Simulation summary

At the r2SCAN+U level, Tl2Co(H2P2O7)2·2H2O [P-1] shows an elastic constant (C45) of 0.3 GPa, an elastic constant (C46) of 0.5 GPa and an elastic constant (C56) of 0.6 GPa. According to r²SCAN, Mg₂Ir₂Sn [#71] has an elastic constant (C44) of 23.2 GPa, an elastic constant (C55) of 49.0 GPa and an elastic constant (C66) of 68.8 GPa. According to r²SCAN, Cu₂GaSe₂S [#9] has an elastic constant (C11) of 121 GPa, an elastic constant (C12) of 57.7 GPa, an elastic constant (C13) of 51.9 GPa, an elastic constant (C22) of 125 GPa, an elastic constant (C23) of 48.4 GPa and an elastic constant (C33) of 126 GPa. At the r2SCAN+rVV10 level, Sn3TeSe3 [P21/m] shows an elastic constant (C11) of 35.9 GPa, an elastic constant (C12) of 26.8 GPa, an elastic constant (C13) of 18.3 GPa, an elastic constant (C22) of 68.3 GPa, an elastic constant (C23) of 24.0 GPa and an elastic constant (C33) of 70.5 GPa. According to r²SCAN, ZnInF₄ [#1] has an elastic constant (C11) of 110 GPa, an elastic constant (C12) of 83.6 GPa, an elastic constant (C13) of 62.2 GPa, an elastic constant (C22) of 176 GPa, an elastic constant (C23) of 63.4 GPa and an elastic constant (C33) of 110 GPa. According to r²SCAN, V₂O₅ [#2] has an elastic constant (C45) of -3.3 GPa, an elastic constant (C46) of 9.5 GPa and an elastic constant (C56) of 3.1 GPa. At the r²SCAN level, Y₈Ge₅Sb [#82] shows an elastic constant (C16) of 3.4 GPa. According to r²SCAN, Ir₂NiGe [#69] has an elastic constant (C11) of 310 GPa, an elastic constant (C12) of 237 GPa, an elastic constant (C13) of 194 GPa, an elastic constant (C22) of 396 GPa, an elastic constant (C23) of 224 GPa and an elastic constant (C33) of 408 GPa. At the r2SCAN+rVV10 level, Si₂As₂O₇ [#2] shows an elastic constant (C24) of -1.6 GPa, an elastic constant (C25) of 4.4 GPa, an elastic constant (C26) of -16.7 GPa, an elastic constant (C34) of -8.3 GPa, an elastic constant (C35) of -3.5 GPa and an elastic constant (C36) of -1.1 GPa. According to r²SCAN, LaAuSi [#194] has an elastic constant (C11) of 181 GPa, an elastic constant (C12) of 68.3 GPa, an elastic constant (C13) of 65.3 GPa, an elastic constant (C33) of 114 GPa and an elastic constant (C44) of 43.5 GPa. According to r2SCAN+rVV10, Mn₂HfSe₆ [#12] has an elastic constant (C11) of 36.3 GPa, an elastic constant (C12) of 11.9 GPa, an elastic constant (C13) of 29.9 GPa, an elastic constant (C22) of 121 GPa, an elastic constant (C23) of 22.8 GPa and an elastic constant (C33) of 72.2 GPa. According to r2SCAN+rVV10, C₁₄H₁₈O₁₂S₂Zn [#2] has an elastic constant (C45) of 4.0 GPa, an elastic constant (C46) of -1.9 GPa and an elastic constant (C56) of 2.0 GPa. According to r²SCAN, NdPdAs [#194] has an elastic constant (C11) of 194 GPa, an elastic constant (C12) of 99.9 GPa, an elastic constant (C13) of 64.9 GPa, an elastic constant (C33) of 131 GPa and an elastic constant (C44) of 39.0 GPa. According to r²SCAN, SrMgO₂ [#62] has an elastic constant (C44) of 62.7 GPa, an elastic constant (C55) of 15.8 GPa and an elastic constant (C66) of 61.7 GPa. At the r²SCAN level, WMo₃ [#65] shows an elastic constant (C11) of 509 GPa, an elastic constant (C12) of 172 GPa, an elastic constant (C13) of 172 GPa, an elastic constant (C22) of 459 GPa, an elastic constant (C23) of 223 GPa and an elastic constant (C33) of 456 GPa. According to r²SCAN, CuIrS4 [P21/c] has an elastic constant (C11) of 215 GPa, an elastic constant (C12) of 55.0 GPa, an elastic constant (C13) of 58.6 GPa, an elastic constant (C22) of 249 GPa, an elastic constant (C23) of 83.4 GPa and an elastic constant (C33) of 252 GPa.